| Crystal | System | Functional | Remark | Result |
|---|---|---|---|---|
| the reaction CCHCHCH(C)O* → CHCHC* + CCHO* on Ir(211) | - | optB88-vdW//rev-vdW-DF2 | the same calculation in rev-vdW-DF2 missed its lab check | E_TS − E_IS, with the adsorbed reactant as initial state 0.65 eV |
| CO* dissociation to C* and O* on Mo(110) at a precoverage of 7.1 CO nm⁻² | lateral cell area: 1.12 nm² | optB88-vdW//rev-vdW-DF2 | the same calculation in rev-vdW-DF2 missed its lab check on clean surfaces' barriers; the barrier may be too high, as the path starts above the reactants' lowest state | E_TS − E_IS, with the adsorbed reactant as initial state 1.24 eV; change in transition-state energy from the clean surface, with both energies relative to the gas 0.68 eV |
| splitting of RuO(C2H5)F3* into co-products RuOF3* and C2H5* on the (0001) face of ruthenium | - | RPBE//rev-vdW-DF2 | further bonds break past the saddle | E_TS − E_IS, with the adsorbed reactant as initial state 0.70 eV |
| reaction Al(CH3CH(CH2)CH3)2(dmap)* → Al(CH3CH(CH2)CH3)(dmap)* + CH3CH(CH2)CH3* on Al-terminated θ-CuAl2(001) | dmap: 1-dimethylamino-2-propoxide | optB88-vdW//rev-vdW-DF2 | the same calculation in rev-vdW-DF2 missed its lab check | E_TS − E_IS, with the adsorbed reactant as initial state 0.95 eV; transition-state energy relative to the gas-phase reactant -1.02 eV |
| the reaction CH3N(C)CH2CN(CH)CH3* → CH3N(C)CH2CNCH3* + CH* on Ni(111) | - | RPBE//rev-vdW-DF2 | - | E_TS − E_IS, with the adsorbed reactant as initial state 0.48 eV |
| I loss from SiHI2* to give SiHI* and I* on Si-terminated C49-TiSi2(021) (a axis shortest, b axis longest) | - | rev-vdW-DF2 | this method missed its lab check; the surface itself rearranges; the saddle has no imaginary mode on a rigid slab | E_TS − E_IS, with the adsorbed reactant as initial state 0.09 eV |
| dissociation of adsorbed RhCl(PF3) to adsorbed RhCl and PF3 on the Rh(111) surface with CN preadsorbed at a coverage of 2.0 nm⁻² | lateral cell area: 1.01 nm² | rev-vdW-DF2 | this method missed its lab check on clean surfaces' barriers; the barrier may be too high, as the path starts above the reactants' lowest state | E_TS − E_IS, with the adsorbed reactant as initial state 1.24 eV; E_a,rev (from separately adsorbed products) 1.65 eV; change in transition-state energy from the clean surface, with both energies relative to the gas 0.17 eV |
| the reaction Al(dmap)* → Al* + dmap* on Al/Ni-terminated NiAl(110) | dmap: 1-dimethylamino-2-propoxide | optB88-vdW//rev-vdW-DF2 | the same calculation in rev-vdW-DF2 missed its lab check; DFT didn't follow the whole path | E_TS − E_IS, with the adsorbed reactant as initial state 1.71 eV |
| the reaction CH2OH* → CH2* + OH* on Si-terminated hexagonal MoSi2(10-11) | - | RPBE//rev-vdW-DF2 | the surface itself rearranges | E_TS − E_IS, with the adsorbed reactant as initial state 0.66 eV |
| the reaction MoO(OH)Br2* → MoO2Br2* + H* on Mo/N-terminated β-Mo2N(001) | - | rev-vdW-DF2 | this method missed its lab check | E_TS − E_IS, with the adsorbed reactant as initial state 0.91 eV |
| loss of one CH3CH(CH2)CH3 ligand from Al(CH3CH(CH2)CH3)2F* to form Al(CH3CH(CH2)CH3)F* and CH3CH(CH2)CH3* on aluminum-terminated Al3Ti(110) | - | r²SCAN+rVV10//rev-vdW-DF2 | the same calculation in rev-vdW-DF2 missed its lab check | E_TS − E_IS, with the adsorbed reactant as initial state 0.24 eV; transition-state energy relative to the gas-phase reactant -1.55 eV |
| the reaction CH3NCH2* → CH3NCH* + H* on Si-terminated IrSi(011) (axes b < a < c) | - | r²SCAN+rVV10//rev-vdW-DF2 | the same calculation in rev-vdW-DF2 missed its lab check | E_TS − E_IS, with the adsorbed reactant as initial state 0.39 eV; transition-state energy relative to the gas-phase reactant -1.61 eV |
| CH3C* → CH2C* + H* on Co/Si-terminated CoSi(100) | - | rev-vdW-DF2 | this method missed its lab check | E_TS − E_IS, with the adsorbed reactant as initial state 0.69 eV |